| formula | symmetry | case | theory | theoretical E$_{gap}$ [eV] | experimental value |
|---|---|---|---|---|---|
| AlZn$_2$CaSi | I-4m2 | - | HSE06 hybrid DFT | 0.0 | - |
| Al$_7$NiTi$_4$ | Immm | (001) facet, t$_{film}$ = 12.0 Å | HSE06 hybrid DFT | 0.0 | - |
| GaPt$_2$YGe | P4/nmm | (100) facet, t$_{film}$ = 6.2 Å | HSE06 hybrid DFT | 0.0 | - |
| ZnSiSb$_2$ | I-42d | - | DFT-LDA | 0.4 | - |
| IrCo2Ni2Al5 | P4mm | (110) surface, 6.1 Å film | HSE06 hybrid DFT | 0.0 | - |
| CrLaSe$_3$ | Pnma | (010) facet, t$_{film}$ = 7.9 Å | HSE06 hybrid DFT | 0.9 | - |
| ilmenite-type ZnSiO$_3$ | - | (11-20) facet, t$_{film}$ = 7.1 Å | DFT (PBEsol) | 3.0 | - |
| Cd3S2Te | P63mc | (10-10) surface, 3.7 Å film | HSE06 hybrid DFT | 2.2 | - |
| Ca2Nb2SnGe | Cmcm | - | HISS | 0.0 | - |
| ordered Si$_{0.5}$Ge$_{0.25}$Sn$_{0.25}$ | Fmm2 | (010) facet, 14.5-Å-thick slab passivated with hydrogen | HSE06 hybrid DFT | 1.0 | - |
| ordered Zn$_{0.5}$Hg$_{0.5}$Se$_{0.5}$Te$_{0.5}$ | C2 | - | HSE06 hybrid DFT | 0.9 | - |
| Al$_3$Pt$_2$ | C2/m | - | r2SCAN meta-GGA | 0.0 | - |
| MoTe2 | P-6m2 | sheet, 1 layer | PBEsol+DMFT | 1.0 | MoTe2 (phase not stated): optical gap 1.1 eV (monolayer, approximate optical transition energy) |
| LiAlH4 | I41/a | - | HSEsol | 4.8 | - |
| VSe$_2$ | P-6m2 | 2D slab, number of layers: 4 | SCAN+rVV10 | 0.3 | - |
| Na$_2$KP | Pmmn | (010) facet, t$_{film}$ = 16.0 Å | HSE12 | 1.1 | - |
| NiPt$_4$Co | P4/mmm | - | r2SCAN meta-GGA | 0.0 | - |
| Si3C2 | Imm2 | - | MS2 | 0.0 | - |
| FePt3Ga | C2/c | (010) surface, 14.5 Å film | DFT (PBEsol) | 0.0 | - |
| NbSe$_2$H | R3m | - | r2SCAN+D3(BJ) | 1.5 | - |
| HfNb2Te6 | C2/m | sheet, 2 layers | r2SCAN+rVV10 | 0.0 | - |
| Mn$_4$CrNb$_5$ | P4/mmm | (110) facet, t$_{film}$ = 6.4 Å | r2SCAN meta-GGA | 0.0 | - |
| WTi$_2$Hf$_3$ | Cmmm | - | HSE06 hybrid DFT | 0.0 | - |
| TaCoBaO$_5$ | C2/c | - | DFT (PBEsol) | 0.0 | - |